Calculated properties

Crystal  System  Theory  Remark  Result
rutile TiO2 with 1 Zr for Ti in 8 formula units  (101) film clamped to the lattice of IrO2, space group P-1, the ideal rutile cell's axes  PBEsol on r²SCAN+rVV10 geometries  not checked against measurements; for one orientation of the dopants  avg. Ti Born effective charge (BEC, aa component) 6.35 e; site-averaged b-axis Born effective charge of titanium 6.01 e; average c-axis Born charge of titanium 7.36 e; avg. Zr Born effective charge (BEC, aa component) 6.28 e; site-averaged b-axis Born effective charge of zirconium 5.89 e; average c-axis Born charge of zirconium 7.14 e
perovskite SrTiO3 with 1 Na for Sr and 1 F for O in 8 formula units  lowest arrangement found, stress-free, space group Cm, pseudocubic axes a ≤ b ≤ c  PBEsol on r²SCAN+rVV10 geometries  not checked against measurements  avg. Ti Born effective charge (BEC, aa component) 6.94 e; site-averaged b-axis Born effective charge of titanium 6.94 e; average c-axis Born charge of titanium 6.59 e; avg. O Born effective charge (BEC, aa component) -3.18 e; site-averaged b-axis Born effective charge of oxygen -3.18 e; average c-axis Born charge of oxygen -3.00 e
Sc-substituted rutile TiO$_2$ (8-f.u. supercell, 2 Sc_Ti, 1 oxygen vacancy)  lowest arrangement found, (101) film clamped to the lattice of IrO2, space group P1, the ideal rutile cell's axes  PBEsol on r²SCAN+rVV10 geometries  not checked against measurements  avg. Ti Born effective charge (BEC, aa component) 5.58 e; site-averaged b-axis Born effective charge of titanium 5.35 e; average c-axis Born charge of titanium 6.18 e; avg. Sc Born effective charge (BEC, aa component) 4.36 e; site-averaged b-axis Born effective charge of scandium 4.17 e; average c-axis Born charge of scandium 4.91 e
rutile TiO$_2$–SiO$_2$ with (101) superlattice ordering  2 and 2 cation planes in turn, stress-free, space group P21/c, the ideal rutile cell's axes  PBEsol on r²SCAN+rVV10 geometries  not checked against measurements  avg. Ti Born effective charge (BEC, aa component) 5.26 e; site-averaged b-axis Born effective charge of titanium 5.86 e; average c-axis Born charge of titanium 5.53 e; avg. Si Born effective charge (BEC, aa component) 4.18 e; site-averaged b-axis Born effective charge of silicon 4.05 e; average c-axis Born charge of silicon 5.20 e